Calculated properties

With HSE06 ΔSCF on r²SCAN+rVV10 geometries, we obtain for a C atom (in C5H5Hf; bonded to H, 2 C and Hf; one of 5 alike) of the adsorbed product of the step O-H* + (O)2Hf(C5H5)(NMe2)* → (O)3Hf(C5H5)* + HNMe2 (earlier: HfCp(NMe2)3 binds at O-H and loses NMe2 as HNMe2, then the grafted group loses NMe2 as HNMe2 to another O-H) on a-SiO2 with OH coverage of 4.1 nm⁻² (surface coverage 0.69 nm⁻²) (remark: not checked against measurements; one small patch, and a learned potential made the glass; the surface is metastable, as it has a lower form; the product may have lower forms) a shift in carbon 1s binding energy from that of carbon bonded to H, 2 C and Hf in gaseous cyclopentadienyltris(dimethylamido)hafnium of 0.72 eV.